Calculated properties

Calculations on TiFeCoGe [F-43m] (on the lattice of CrFeCoGe) with WC yield a computed energy band gap of 0.0 eV.
With WC, we obtain for Pt₂Cu₃Ga₂ [R3m] (+1.5% uniaxial strain along [0001]) a computed energy band gap of 0.0 eV.
With MACE-MPA-0 (machine-learned potential), we obtain for YPtSiGe [Amm2] a volume of 19 Å³/atom.
With r2SCAN+D3(BJ), we obtain for HfZrMo2O10 [P-1] a volume of 16 Å³/atom.
With GGA-PBEsol, we obtain for Rb₃CoH₆ [Fm-3m] a CBM effective mass of 0.69 m_0.
Calculations on NaCl-type neptunium phosphide with HSE06 yield a volume of 23 Å³/atom.
With HSE06, we obtain for Sc4BiSe3 [I4/mmm] a volume of 22 Å³/atom.
With MACE-MPA-0 (machine-learned potential), we obtain for HfW₂C₂ [R-3m] a G_Hill of 146.0 GPa, a VRH-averaged elastic modulus E of 381.5 GPa, an elastic stiffness coefficient c11 of 513.0 GPa, an elastic stiffness coefficient c12 of 201.6 GPa, an elastic stiffness coefficient c13 of 251.3 GPa and an elastic stiffness coefficient c33 of 534.2 GPa.
Calculations on CsGeO₆Cl [P312] (-0.8% uniaxial strain along [11-20]) with r2SCAN+D3(BJ) (remark: doubtful) yield a harmonic average of the effective mass of holes over crystal directions of 5.429 m_0.
Calculations on Sb₃Se₄ [R-3m] (-3.6% uniaxial strain along [11-20]) with rev-vdW-DF2 yield a D(E) averaged from about 0.2 eV below to about 0.2 eV above EF of 0.413 states/eV per atom, an E_strained − E_unstrained of -0.494 meV atom⁻¹ and a uniaxial stress (tension positive) of 0.155 GPa.
Calculations on BaSnBi₂ [Cmcm] with LDA yield a ΔHf of -0.5 eV/atom.
Calculations on Pb₇STe₆ [R-3m] with GGA-PBEsol yield a volume of 32 Å³/atom.